Computed values

surface reaction H2O* + Cl* → HCl* + OH* on an Al/Cu-terminated θ-CuAl2(101) slab by optB88-vdW//rev-vdW-DF2 (remark: not checked against measurements) → reaction energy with each species adsorbed separately 0.60 eV
conversion of the ring species cyclo[C(CCH2)CHCHCHCH]* to cyclo[C(CCH2)CCHCHCH]* with release of H* onto Co/Si-terminated CoSi2(110) by r2SCAN+rVV10//rev-vdW-DF2 (remark: not checked against measurements) → reaction energy with each species adsorbed separately -0.12 eV
clean rutile SnO2(110) surface, etch step *SnCl2 + HCl(g) → *SnCl2-Cl + H (on 1 O) (HCl splitting its H-Cl bond; once the site has reacted with 2 HCl), in-plane cell area of 1.29 nm² by rev-vdW-DF2//r2SCAN+rVV10 (remark: not checked against measurements; a surface atom is also pulled from its site; other bonds change too; sensitive to the slab's thickness; the product isn't quite the equation's) → product energy relative to the separated reactants -1.91 eV
clean InAs(110) surface, etch step (*AsF)(*F)2InF → the surface without it + InF3(g) (InF3 leaving; once the site has reacted with 3 F2), cell area 1.57 nm² by rev-vdW-DF2//r2SCAN+rVV10 (remark: not checked against measurements; it's only for a move to another site) → reaction energy to the adsorbed products, before desorption -0.01 eV
the reaction Ti(CH3)Cl2* → TiCl2* + CH3* on Si/Ti-terminated Ti5Si3(0001) by rev-vdW-DF2 (remark: this method puts whole depositions too far uphill; the program warned about an electronic state) → reaction energy with each species adsorbed separately -0.63 eV
reaction Ni(CH3NC(CH3)NCH2)(Me-amd)* → Ni(Me-amd)* + CH3NC(CH3)NCH2* on Al-terminated NiAl(100), Me-amd: N,N'-dimethylacetamidinate by rev-vdW-DF2 (remark: this method puts whole depositions too far uphill) → reaction energy with each species adsorbed separately -0.57 eV
Si3H8* dissociation to SiH3SiHSiH3* and H* on the Ni/Si-terminated NiSi(111) surface at a preadsorbed CH2CHCH2 coverage of 1.7 nm⁻², A = 1.16 nm² by rev-vdW-DF2 (remark: not checked against measurements) → reaction energy with each species adsorbed separately -1.30 eV
a-GeSe2, reaction Ge-Se + NH3 → Ge-NH2 + H-Se of one molecule with one Ge-Se bond, lowest-lying among such bonds considered by PBE0-D3(BJ) on r2SCAN+rVV10 geometries (remark: the same calculation in r2SCAN+rVV10 missed its lab check on reaction energies; a learned potential made the glass) → E(product) − E(empty glass) − E(free molecule) 0.00 eV
the reaction SiBr2N(CH3)2* → N(CH3)2* + SiBr2* on Si-terminated HfSi(210) (axes b < c < a) by rev-vdW-DF2 (remark: not checked against measurements; a bond is so stretched that an adsorbate may be little more than its pieces) → reaction energy with each species adsorbed separately -0.12 eV
OH/H-terminated GaN(10-10) (one OH per surface Ga, one H per surface N), etch step *Ga + *NH + HF(g) + H2O(g) → *Ga-F + *NH-H + H2O(g) (HF splitting its H-F bond over Ga and NH, with H2O as the proton's relay), in-plane cell area of 0.99 nm² by rev-vdW-DF2//r2SCAN+rVV10 (remark: not checked against measurements; other bonds change too) → E(separated products) − E(separated reactants) -0.79 eV, energy change on forming the adsorbed products from the separated reactants -1.43 eV, desorption energy E_des of the volatile product 0.64 eV
the reaction CH3OH* + Cl* → CH3O* + HCl* on Mo(321) precovered with 7.2 Cl per nm², 1.11 nm² cell by r2SCAN+rVV10//rev-vdW-DF2 (remark: not checked against measurements) → reaction energy with each species adsorbed separately 0.95 eV
reaction MoBr4* + SiH3* → MoBr3* + SiH3Br* on the Si-terminated Mo5Si3(110) surface by r2SCAN+rVV10//rev-vdW-DF2 (remark: this method puts whole depositions too far uphill) → reaction energy with each species adsorbed separately -1.31 eV